According to DFT (PBEsol), Al$_{2}$BP$_{2}$As (I$\bar{4}$m2, tetragonal) has an E$_{f}$ of -0.22 eV/atom.
According to HISS, Ni$_{3}$MnMg$_{2}$ (P6$_{3}$/mmc, hexagonal) has a computed energy band gap of 0.00 eV.
At the DFT (r2SCAN) level, a neutral Ni vacancy (site 3 of 4) in LaY3Ni8 (Cm) (36-atom cell, from the pure elements) shows a formation enthalpy of 1.86 eV.
According to DFT (PBEsol), the (100) surface of Hf2Au3 (P4/nmm) (3.5 Å film) has a work function Φ of 4.22 eV.
According to r2SCAN+SOC, RhLa$_{6}$P$_{2}$S$_{3}$ (C2/m, monoclinic) has a density of electronic states g(E) within roughly 0.4 eV on either side of the Fermi level of 0.483 states/eV per atom.
According to DFT (PBEsol), a CoIrLaO$_{6}$(11$\bar{2}$0) slab (P312, trigonal) (5.0 Å thin film) has a magnetic moment per atom of 0.33 μ_B/atom.
According to r2SCAN+D3(BJ), a Ga$_{4}$InAs$_{5}$(010) slab (Cm, monoclinic) (8.1 Å thin film) has an ionization potential (IP) of 5.20 eV.
At the HISS+SOC level, an AuSrP(100) slab (I4$_{1}$md, tetragonal) (4.3 Å thin film) (remark: doubtful: this k-mesh is coarse for a metal) shows a conduction band minimum below the vacuum level of 1.53 eV.
According to DFT (r2SCAN), V$_\text{Si}^{×}$ (site 3 of 5) in Sn$_{3}$Si$_{5}$CGe$_{7}$ (Cm, monoclinic) (48-atom host supercell, chemical potentials taken from the elemental phases) has a formation enthalpy of 2.92 eV.
According to SevenNet-0 (machine-learned potential), V$_\text{Cr}^{×}$ in Cr$_{3}$Se$_{8}$ (R$\bar{3}$, rhombohedral) (33-atom cell, Se-rich growth conditions) has a formation enthalpy of 0.19 eV.
At the hybrid DFT (HSE06) level, a Zn$_{2}$Pt$_{3}$Ti$_{2}$(0001) slab (R$\bar{3}$m, rhombohedral) (13.2 Å thin film) shows a density of electronic states g(E) within roughly 0.2 eV on either side of the Fermi level of 0.311 states/eV per atom.
According to rMS-RPBEl, a SnAg$_{2}$SSe$_{2}$(010) slab (Cmc2$_{1}$, orthorhombic) (10.9 Å thin film) has an ionization potential (IP) of 5.32 eV.
At the DFT (PBEsol) level, ZnCd$_{4}$S$_{4}$Te (I$\bar{4}$m2, tetragonal) shows an E$_{f}$ of -0.59 eV/atom.
At the r2SCAN+D3(BJ)-ATM level, V$_\text{Ti}^{×}$ (site 4 of 4) in AlCuTi$_{2}$ (P3m1, trigonal) (32-atom host supercell, chemical potentials taken from the elemental phases) (remark: doubtful: it includes the strain energy of another functional's geometry) shows a formation enthalpy of 1.39 eV.
According to HLE17, LiNbO3-type MgTiO3 (R3c) has a computed largest E$_{g}$ near the Fermi energy of 3.349 eV and a computed highest occupied to lowest unoccupied eigenvalue gap of 3.349 eV. Measurements on MgTiO3 (R-3) find a band gap of 3.7 eV (298 K).
According to HSE06+D3(BJ), P$_\text{Se}$ (site 3 of 3) in Mo$_{3}$TiS$_{5}$Se$_{3}$ (P3m1, trigonal) (on 1 of 9 sublattice sites) has a density of electronic states g(E) within roughly 0.4 eV on either side of the Fermi level of 0.122 states/eV per atom.